First-principles data

## Cu (#225), W_Cu–P_Cu defect pair, 108-site supercell, pair separation 2.44 Å, lattice-site separation 2.53 Å, 4 common host neighbors
RPBE on rescaled r2SCAN geometries results
remark: the same calculation in r2SCAN missed its lab check on indium's pairs in Cu and Ag
binding energy (positive for attraction): 0.412 eV